Computed values

Task: estimate the DFT (r2SCAN) result for the Nb6 Pd1 Ta5(001) surface (Immm) (13.7 Å thick film).
Answer: mean distance to the nearest neighbour 2.765 Å, distance between the film's outermost nuclei 11.41 Å and shortest distance between two atoms 2.726 Å

Q: What does DFT (r2SCAN) give for the Ga2 Mg6 N1(111) surface (Fm-3m) (19.8 Å thick film)?
A: The mean distance to the nearest neighbour is 2.317 Å, the distance between the film's outermost nuclei is 17.46 Å and the shortest distance between two atoms is 2.112 Å.

Q: What does hybrid DFT (HSE06) give for the As1 Cu1 Ga2 Se2(010) surface (Cmc21) (10.3 Å thick film)?
A: The mean distance to the nearest neighbour is 2.385 Å, the distance between the film's outermost nuclei is 8.657 Å and the shortest distance between two atoms is 2.337 Å.

Q: What does DFT (r2SCAN) give for the Al1 N2 Ti1(11-20) surface (R-3m) (8.7 Å thick film)?
A: The mean distance to the nearest neighbour is 1.992 Å, the distance between the film's outermost nuclei is 7.204 Å and the shortest distance between two atoms is 1.950 Å.

Task: estimate the DFT-PBEsol result for a film, in (10-10) orientation, of Cl6 Li1 Ti1 Tl2 (approximately 12 Å thick, indexed in the ordered unit cell, with I on the outermost Cl sites).
Answer: mean distance to the nearest neighbour 2.593 Å, height between the outermost atoms 10.78 Å and distance from a replaced site to the nearest atom of the rest of the film 2.780 Å

Task: estimate the DFT (r2SCAN) result for the (11-20) surface of YCuSi (P63/mmc) (10.2 Å film).
Answer: mean distance to the nearest neighbour 2.528 Å, distance between the film's outermost nuclei 8.260 Å and shortest distance between two atoms 2.323 Å

Task: estimate the hybrid DFT (HSE06) result for a (100) slab of RbIO2F2 (rubidium difluoroiodate) (Pca21) (12.7 Å thick film).
Answer: mean distance to the nearest neighbour 2.033 Å, distance between the film's outermost nuclei 11.94 Å and shortest distance between two atoms 1.761 Å

Task: estimate the r2SCAN+rVV10 result for an atomically thin sheet of Fe1 Ge1 O1 Se1 (Pca21) (1-layer) (remark: not the ground state).
Answer: mean distance to the nearest neighbour 2.097 Å, height between the outermost atoms 5.609 Å, lattice constant a 5.739 Å and lattice constant b 5.768 Å

Q: What does DFT-PBEsol give for the (001) surface of Co2PdNi6 (C2/m) (14.2 Å film)?
A: The mean distance to the nearest neighbour is 2.406 Å, the distance between the film's outermost nuclei is 13.22 Å and the shortest distance between two atoms is 2.322 Å.

Task: estimate the DFT-PBEsol result for a (001) film of Fe2PdNi6 (about 7 Å thick (on the ordered crystal's own axes), with Mn for the outermost Ni).
Answer: mean distance to the nearest neighbour 2.468 Å, height between the outermost atoms 6.646 Å and distance from a replaced site to the nearest atom of the rest of the film 2.475 Å

Task: estimate the DFT-PBEsol result for the Co2 Ni1 Pd6(001) surface (Fmmm) (11.4 Å thick film).
Answer: mean distance to the nearest neighbour 2.523 Å, distance between the film's outermost nuclei 9.580 Å and shortest distance between two atoms 2.464 Å

Q: What does DFT-PBEsol give for a film, in (10-10) orientation, of C1 Ga1 Mo2 (thickness of about 8 Å, with substitution of the outermost Ga by Al)?
A: The mean distance to the nearest neighbour is 2.207 Å, the height between the outermost atoms is 6.670 Å and the distance from a replaced site to the nearest atom of the rest of the film is 2.696 Å.

Q: What does DFT (r2SCAN) give for the Nb1 Zn5 Zr4(110) surface (P4/mmm) (7.1 Å thick film)?
A: The mean distance to the nearest neighbour is 2.753 Å, the distance between the film's outermost nuclei is 5.074 Å and the shortest distance between two atoms is 2.554 Å.

Q: What does r2SCAN+D3(BJ) give for a sheet of RhTeBr (P3m1) (2 layers)?
A: The mean distance to the nearest neighbour is 2.598 Å and the mean spacing of the layers is 6.293 Å.

Q: What does DFT-PBEsol give for the Au5 Sn4(001) surface (I4/m) (4.1 Å thick film)?
A: The mean distance to the nearest neighbour is 2.685 Å, the distance between the film's outermost nuclei is 2.988 Å and the shortest distance between two atoms is 2.663 Å.

Q: What does DFT (r2SCAN) give for a (100) slab of ScNi2B2C (scandium nickel borocarbide) (I4/mmm) (10.0 Å thick film)?
A: The mean distance to the nearest neighbour is 1.802 Å, the distance between the film's outermost nuclei is 8.503 Å and the shortest distance between two atoms is 1.442 Å.

Q: What does DFT (r2SCAN) give for the (110) surface of TiV5 (C2/m) (3.6 Å film)?
A: The mean distance to the nearest neighbour is 2.307 Å, the distance between the film's outermost nuclei is 2.040 Å and the shortest distance between two atoms is 2.186 Å.

Task: estimate the r2SCAN+rVV10 result for an atomically thin sheet of GeI2 (germanium(II) iodide) (P63mc) (2-layer stack).
Answer: mean distance to the nearest neighbour 3.001 Å, height between the outermost atoms 10.43 Å and mean spacing of the layers 6.934 Å

Task: estimate the DFT-PBEsol result for a film, in (11-20) orientation, of Cl6 Cs1 Re1 (approximately 14 Å thick, indexed in the ordered unit cell, with Br on the outermost Cl sites).
Answer: mean distance to the nearest neighbour 2.471 Å, height between the outermost atoms 13.41 Å and distance from a replaced site to the nearest atom of the rest of the film 2.448 Å

Task: estimate the hybrid DFT (HSE06) result for the trigonal dilithium hexafluorozirconate(10-11) surface (12.6 Å thick film).
Answer: mean distance to the nearest neighbour 1.941 Å, distance between the film's outermost nuclei 13.21 Å and shortest distance between two atoms 1.827 Å

Task: estimate the DFT-PBEsol result for a film, in (111) orientation, of TiAl3 (titanium trialuminide) (thickness of about 9 Å, with substitution of the outermost Al by Pt).
Answer: mean distance to the nearest neighbour 2.630 Å, height between the outermost atoms 6.929 Å and distance from a replaced site to the nearest atom of the rest of the film 2.596 Å

Task: estimate the DFT (r2SCAN) result for the (11-20) surface of Nb4AuSiC2 (P-6m2) (6.3 Å film).
Answer: mean distance to the nearest neighbour 2.226 Å, distance between the film's outermost nuclei 4.958 Å and shortest distance between two atoms 2.024 Å

Q: What does DFT (r2SCAN) give for the (11-20) surface of TaNbC (P3m1) (7.8 Å film)?
A: The mean distance to the nearest neighbour is 2.119 Å, the distance between the film's outermost nuclei is 6.130 Å and the shortest distance between two atoms is 2.084 Å.

Task: estimate the DFT (r2SCAN) result for the As1 Ni1 Zn1(001) surface (P4/nmm) (11.0 Å thick film).
Answer: mean distance to the nearest neighbour 2.471 Å, distance between the film's outermost nuclei 8.703 Å and shortest distance between two atoms 2.445 Å